First-principles data

ordered In0.375Al0.125Ga0.5As (Pm, No. 6) was studied in DFT-LDA, where its E_mix (ref. In3Ga5As8 and In3Al5As8, both Amm2) equals 0.314 meV/atom.